Computed values

With r2SCAN+U, we obtain for Al2MnNiO6 in R3 an energy of the lowest non-ferromagnetic order relative to the ferromagnetic state of -48 meV per magnetic atom. With r2SCANh, we obtain for Bi2Ca2Sr in P-3m1 a computed minimum direct energy gap of 1.82 eV, a computed band-gap energy (incl. SOC) of 1.48 eV, a theoretical density of 5.10 g/cm3 and a ΔE vs. competing phases of -24 meV atom⁻¹.